Simulation summary

1. Ni3Te2 (P21/m), r2SCAN structure, axes b < a < c: HSE06 + Boltzmann transport with a constant mean free path (remark: the same calculation in r2SCAN missed its lab check) apparent carrier density from the size of the mean Hall coefficient at 295 K 4.78 ×10²² cm⁻³, Hall mobility at 295 K per nm of mean free path 0.780 cm²/(V s)
2. NbS (P-6m2), r2SCAN structure: r²SCAN + Boltzmann transport with a constant mean free path (remark: this method missed its lab check) apparent carrier density from the size of the mean Hall coefficient at 295 K 6.58 ×10²² cm⁻³, Hall mobility at 295 K per nm of mean free path 1.15 cm²/(V s)
3. B1 lanthanum monosulfide, at the r2SCAN equilibrium geometry: r²SCAN + SOC + Boltzmann transport with a constant mean free path (remark: the same calculation in r2SCAN missed its lab check; without dispersion, so weakly bound layers or chains may lie too far apart) apparent carrier density from the size of the mean Hall coefficient at 295 K 2.34 ×10²² cm⁻³, Hall mobility at 295 K per nm of mean free path 2.35 cm²/(V s)
4. bcc thallium, at the r2SCAN equilibrium geometry: r²SCAN + SOC + Boltzmann transport with a constant mean free path (remark: the same calculation in r2SCAN missed its lab check; the lattice has imaginary phonons at 295 K in one or more functionals) apparent carrier density from the size of the mean Hall coefficient at 295 K 7.27 ×10²² cm⁻³, Hall mobility at 295 K per nm of mean free path 0.818 cm²/(V s)